First-principles data

[DFT-HSE06] SrPdAuAs₂, (100)-oriented film, thickness: approx. 9 Å, indexing: ordered cell: calculated band gap = 0.0 eV
[DFT-HSE06] GaBP₂(112̄0) surface (P3m1, trigonal), 3.5 Å thick film: calculated band gap = 2.1 eV
[r2SCAN+SOC] HfZr₄C₄ (I4/m, tetragonal): calculated band gap = 0.0 eV
[r2SCAN+rVV10] CaZnO₂ (Pmmn, orthorhombic): calculated band gap = 3.1 eV
[DFT-r2SCAN] Sr3In4Ga2 (C2/m): calculated band gap = 0.0 eV
[DFT-HSE06] Nb2Co, (101) film, about 10 Å thick: calculated band gap = 0.0 eV
[DFT-HSE06] Au₈Cu(001) surface (I4/mmm, tetragonal), 7.9 Å thick film: calculated band gap = 0.0 eV
[DFT-HSE06] Cs₂CuNbS₄ (Fddd, orthorhombic): calculated band gap = 3.1 eV